DFT results

## trirutile-type Ta2NiO6
r²SCAN+U results
remark: without LO-TO splitting
highest Γ-point phonon frequency: 886 cm-1

## ZnMo2O7 (space group P21)
r2SCAN results
remark: without LO-TO splitting
highest Γ-point phonon frequency: 988 cm-1

## RbNaTlGaF6 (space group F-43m)
r2SCAN results
remark: without LO-TO splitting
highest Γ-point phonon frequency: 527 cm-1

## CeTh7O16 (space group C2/m)
r2SCAN results
remark: without LO-TO splitting
highest Γ-point phonon frequency: 590 cm-1

## TaDyCa2O6 (space group No. 146)
r2SCAN results
remark: without LO-TO splitting
highest Γ-point phonon frequency: 738 cm-1

## Ti6ThCeO16 (space group No. 8)
r2SCAN results
remark: without LO-TO splitting
highest Γ-point phonon frequency: 882 cm-1

## langasite-type TaGa3Sr3Si2O14
HSE06 results
remark: without LO-TO splitting
highest Γ-point phonon frequency: 1006 cm-1

## CdSrB2O5 (space group No. 15)
r2SCAN results
remark: without LO-TO splitting
highest Γ-point phonon frequency: 1423 cm-1